Computed values

crystal; symmetry; functional; result
BaIn4; I4/mmm; r2SCAN meta-GGA; "width of hyperbolic range 0.17 eV; mean interband ε2 from 800 to 2500 nm 29"
tetragonal SnZn2SrSi; No. 107; r2SCAN meta-GGA; "nearest neighbours (Zn–Si) 2.56 Å; nearest neighbours (Sn–Si) 2.64 Å; nearest neighbours (Sr–Zn) 3.39 Å"
trigonal TaCr2Ba4S9; No. 150; r2SCAN meta-GGA; "hole mass (in the ab plane) 30 m_e; hole mass (along c) 0.42 m_e"
orthorhombic NbK2O2F3; No. 62; r2SCAN meta-GGA; bulk modulus 37 GPa
orthorhombic SnRh2; No. 62; r2SCAN meta-GGA; bulk modulus 198 GPa
Sr2Pd3AuZn4; P-4m2; r2SCAN meta-GGA; "reflectance (450 nm) 56 %; reflectance (550 nm) 68 %; reflectance (633 nm) 71 %; reflectance (650 nm) 72 %"
triclinic CuS6Br2; No. 2; r²SCAN+rVV10; volume 22.6 Å³ per atom
rhombohedral CaC2; No. 166; r2SCAN meta-GGA; "mean Bader charge (Ca) 1.57 e; mean Bader charge (C) -0.79 e"